First-principles data

Zr<sub>2</sub>CSe MAX phase (space group P6<sub>3</sub>/mmc) was studied in linear response in PBEsol, where its electron-phonon interaction constant λ equals 0.12. ScPd (space group Pm-3m) was studied in linear response in PBEsol, where its electron-phonon interaction constant λ equals 0.38. Within linear response in r2SCAN, LiAl3 (space group I4/mmm) is found to have an electron-phonon interaction constant λ of 0.50. Within linear response in PBEsol, ZnRe (space group P-6m2) is found to have an electron-phonon interaction constant λ of 0.67. Within linear response in PBEsol, Li2IrN (space group Immm) is found to have an electron-phonon interaction constant λ of 0.33. zirconium silicon telluride (ZrSiTe) (space group P4/nmm) was studied in linear response in PBEsol, where its electron-phonon interaction constant λ equals 0.09. Within linear response in PBEsol, BiRhSc (space group F-43m) is found to have an electron-phonon interaction constant λ of 0.44. PdH (space group R3m) was studied in linear response in r2SCAN, where its electron-phonon interaction constant λ equals 1.24.